Computed values

Task: estimate the r²SCAN+rVV10 result for RbSb$_{3}$Se$_{5}$ in Pnma.
Answer: lowest optic-mode frequency ω$_{opt}$,min 16 cm^-1 and maximum zone-center phonon frequency with LO-TO splitting 212 cm^-1

Q: What does r²SCAN+rVV10 give for AgLuS2 in I41md?
A: The lowest optic-mode frequency ω$_{opt}$,min is 9 cm^-1, the maximum zone-center phonon frequency with LO-TO splitting is 324 cm^-1 and the in-phase vibration frequency of Ag and its periodic replicas is 59 cm^-1.

Task: estimate the r²SCAN+rVV10 result for Li2BeSe2 in P-4m2.
Answer: lowest optic-mode frequency ω$_{opt}$,min 116 cm^-1, maximum zone-center phonon frequency with LO-TO splitting 578 cm^-1 and combined spectral width of the hyperbolic regions 207 cm^-1

Q: What does r²SCAN+D4 give for mercury(II) metavanadate in C2/m?
A: The lowest optic-mode frequency ω$_{opt}$,min is 80 cm^-1, the maximum zone-center phonon frequency with LO-TO splitting is 998 cm^-1, the combined spectral width of the hyperbolic regions is 664 cm^-1 and the lowest polar phonon frequency is 80 cm^-1.